PbBiAs (space group P-3m1) by r2SCAN+rVV10 → ΔH_f -0.05 eV/atom